Computed values

Compound & Case & Theory & Remark & log10(equilibrium coverage) of the molecularly adsorbed species at 250 °C, as a fraction of sites and with reactions neglected \\
\hline
SiOCH model surface of methylated a-SiO₂ (2.8 Si-CH₃/nm², 1.4 OH/nm²) & (2,4-dimethylpentadienyl)(ethylcyclopentadienyl)ruthenium adsorbed on a full inhibitor layer of acetic acid (bound by AcOH + OH* → C2H3O2* + H2O; 0.7 per nm²), in-plane cell area 1.45 nm², pressure of the gas 10 Pa & transition-state theory on rev-vdW-DF2//r2SCAN+rVV10 & not checked against measurements; one patch of a glass that a learned potential made; the slab may have a lower form; with estimated vibrations & -9.8 \\